Calculated properties

| crystal | case | theory | remark | result |
|---|---|---|---|---|
| InGaZnO<sub>4</sub> (amorphous) | O atom (neighbours Ga at 1.87 Å (which has 4 O), Ga at 1.93 Å (5 O), In at 2.09 Å (5 O); 2.91 Å from the defect) at an O vacancy holding one H (charge +1; as H on metal; the missing O was bonded to 2 In and 1 Ga; nearest metals Ga at 1.8 Å, In at 2.2 Å, In at 3.0 Å, Ga at 3.7 Å and Ga at 3.7 Å) | LAK ΔSCF on r2SCAN geometries | not checked against measurements; a learned potential made the glass; without the cell's charged background, about 0.2 eV higher per unit of positive charge | XPS chemical shift ΔE<sub>b</sub> of the O 1s level relative to its mean in the defect-free film 0.15 eV |
| MoO<sub>2</sub>(NH<sub>3</sub>)Br* → MoO<sub>2</sub>(NH<sub>2</sub>)Br* + H* on the Mo/N-terminated β-Mo<sub>2</sub>N(001) surface | - | RPBE//rev-vdW-DF2 | this method puts whole depositions too far uphill | Δ<sub>r</sub>E for separately adsorbed species -0.82 eV |